Simulation summary

Task: estimate the DFT-r2SCAN result for NiZrSe2 (P2/m).
Answer: formation energy -1.09 eV/atom

Q: What does DFT-r2SCAN give for Sr₂MgRh₄Sn₃ (No. 115)?
A: The states at the Fermi level is 0.43 per eV per atom.